Computed values

MoOCl4* on Si-terminated tetragonal MoSi2(112) with Cl* preadsorbed at 6.5 nm⁻², slab cell with a surface area of 1.24 nm² by rev-vdW-DF2 (remark: the surface itself rearranges; the layer rearranges into a higher form than its reference, and a lower one may exist; an adsorbed state may be short-lived; may include a further rebuilding of the surface) → minimum adsorbate–surface Cl–Si distance 2.19 Å, longest Mo-Cl bond length in the adsorbate 2.72 Å, Mo-O bond length of the adsorbed species 1.69 Å
Cl on NiSi2(111), Si-terminated and precovered with 10.4 Si adatoms/nm², slab cell with a surface area of 1.15 nm² by rev-vdW-DF2 → minimum adsorbate–surface Cl–Si distance 2.08 Å